DFT results

La2RuPt3Ga4 (space group P-4m2)
functional: r²SCAN
states at Fermi level with spin-orbit coupling: 0.47 per eV per atom

AlSn4Se6 (space group P1)
functional: r2SCAN+rVV10
electron density of states mass: 0.53 m_e
effective density of conduction states at 300 K: 9.7e+18 per cm³
distance to the next conduction band: 0.75 eV
hole mass: 0.58 m_e
hole density of states mass: 1.3 m_e
effective density of valence states at 300 K: 3.7e+19 per cm³